[r²SCAN] hexagonal NbAl3B8 (space group P6/mmm): calculated density = 4.17 g/cc, energy relative to the most stable decomposition products = 26 meV/atom, crystal binding energy relative to isolated atoms = 5.77 eV/atom, density of states at the Fermi level = 0.19 per eV per atom
[r²SCAN] rhombohedral Sc2MgB6 (space group R-3m): calculated density = 3.33 g/cc, crystal binding energy relative to isolated atoms = 5.86 eV/atom, density of states at the Fermi level = 0.223 per eV per atom